We ran PBEsol on Ag1 Sb1 Te2 (#38) and found that its density of states within about 0.2 eV of the Fermi level is 0.437 states/eV per atom and its mean Fermi velocity is 6.676 10⁵ m/s. When Fe2 Mn3 Ni1 Pt2 (#25) ((001) in-plane biaxial strain of -1.5%) is calculated with PBEsol, the density of states within about 0.2 eV of the Fermi level is 1.095 states/eV per atom, the spin polarisation near the Fermi level is 21.14 %, the largest spin moment on one atom is 2.826 μB, the energy relative to the unstrained cell is 2.774 meV/atom and the mean in-plane stress, positive in tension is -2.021 GPa.